According to GGA-PBE, Ca₅CdO₆ (#8) (under uniaxial strain of +1.5% in the [100] direction) has a calculated smallest direct gap of 2.502 eV.
According to GGA-PBEsol, BaSrZr₂O₆ (#38) (ε_biax = -1.5% in the (100) plane) has an energy relative to the unstrained cell of 7.837 meV/atom and a mean in-plane stress, positive in tension of -5.709 GPa.
At the GGA-PBEsol level, B-niobium(V) oxide (under uniaxial strain of +0.8% in the [010] direction) shows a longest distance from O to its first shell of neighbours of 2.199 Å and a mean transverse strain of -0.207 %.
According to GGA-PBE, SnSiC2 (P3m1) (-1.2% biaxial strain in the (0001) plane) has a lattice constant a of 3.309 Å, a lattice constant c of 16.59 Å, a density of 5.412 g/cm³, a mean distance to the nearest neighbour of 1.985 Å, a shortest distance from Si to its first shell of neighbours of 1.861 Å and a longest distance from Si to its first shell of neighbours of 2.003 Å.
At the GGA-PBE level, LiMgGa2Ge2 (P3m1) shows a calculated band gap of 0.0 eV.
At the SevenNet-0+D3(BJ) (machine-learned potential) level, Au₂IBr (#109) shows a lowest optical phonon at the zone centre (negative if imaginary) of -28.38 cm⁻¹.
According to r²SCAN, Pb₃ZrTi₂O₉ (#65) has a mean electron effective mass of 0.75 electron masses.
According to GGA-PBEsol, Sr₆N₂PSb (#123) (remark: without LO-TO splitting) has a highest zone-center phonon frequency of 433 cm⁻¹.
According to GLLB-SC, Hg₃AsSe₄I (#186) (at 4.5 GPa) (remark: doubtful: the k-points may have missed a band edge, or a crossing of bands) has a mean electron effective mass of 0.17 electron masses.
According to GGA-PBE, InP (Immm) has a density of states within about 0.4 eV of the Fermi level of 0.488 states/eV per atom.
At the GGA-PBEsol level, PtCu₄ (#166) shows a volume of 12 Å³ per atom.
According to PBE0@PBE, h-boron nitride (uniaxial [1-100] strain of +1.5%, laterally clamped) has a calculated band gap of 5.5 eV. Experimentally, unstrained BN (hexagonal, P63/mmc) has a band gap of 5.95 eV (single crystal, direct).
According to GGA-PBEsol, ScLaBiFeO₆ (#146) (ε_biax = +2.4% in the (0001) plane) has a strain normal to the (0001) plane of -2.422 %.
According to GGA-PBE, PbCdTe₂ (#160) (remark: without LO-TO splitting) has a highest zone-center phonon frequency of 132 cm⁻¹.
At the PBE+U level, Sr₄Mg₃FeF₁₆ (#8) shows a net magnetic moment of 0.2 μB per atom.
According to GGA-PBEsol, In₃GaPAs₃ (#25) has a lattice constant a of 4.188 Å, a lattice constant b of 8.399 Å, a lattice constant c of 5.936 Å, a density of 5.328 g/cm³, a mean distance to the nearest neighbour of 2.505 Å and a shortest distance from In to its first shell of neighbours of 2.542 Å.